First-principles data

[DFT (r2SCAN)] monoclinic Pd2NiPtSi2 (P21/m, No. 11), superlattice, 4/4 stacking: density = 10.48 g/cm³, mean distance to the nearest neighbour = 2.318 Å, lattice constant a = 6.168 Å, lattice constant b = 3.678 Å, lattice constant c = 14.60 Å, β of the conventional cell = 90.10 °
[DFT-PBEsol] tetragonal HfPtCo2Ni2 (P-4m2, No. 115), superlattice, 2/2 stacking: density = 13.59 g/cm³, mean distance to the nearest neighbour = 2.475 Å, lattice constant a = 4.707 Å, lattice constant c = 6.715 Å, mean distance from Ni to its 6 nearest neighbours = 2.364 Å, mean distance from Co to its 6 nearest neighbours = 2.356 Å